First-principles data

* freestanding ZrO$_2$ membrane with (011) faces and 8 cation layers, derived from the monoclinic P21/c polymorph, peroxide-type oxygen adsorption on both sides, 3 O per side per 38 Å² cell: r²SCAN+rVV10 (remark: the same calculation in HSE06 missed its lab check; the k-mesh can miss a band edge) IP (bulk VBM, average of both sides) 7.67 eV
* freestanding HfO$_2$ membrane with (110) faces and 10 cation layers, derived from the monoclinic P21/c polymorph, without adsorbed species: one-shot HSE06 on r²SCAN+rVV10 orbitals and geometries (remark: this method missed its lab check; the k-mesh can miss a band edge) IP (bulk VBM, average of both sides) 6.94 eV